Computed values

- V3CoNi2Si3 (P3m1): r²SCAN average DOS within approximately ±0.2 eV of the Fermi level 0.775 states/eV per atom
- TiSn2TaS8 (P2/m), two-dimensional crystal, 1-layer-thick film: r2SCAN+D3(BJ)-ATM (remark: doubtful) average DOS within approximately ±0.2 eV of the Fermi level 0.169 states/eV per atom
- Ru3Ni (P-6m2), (11-20) surface, 4.0 Å film: EV93 average DOS within approximately ±0.2 eV of the Fermi level 1.598 states/eV per atom
- (10-10)-oriented VCo3Ni3 surface (P6_3/m), 11.4 Å thick film: PBEsol average DOS within approximately ±0.2 eV of the Fermi level 1.156 states/eV per atom, spin polarization around the Fermi energy -40.37 %, maximum atom-resolved spin moment 1.647 Bohr magnetons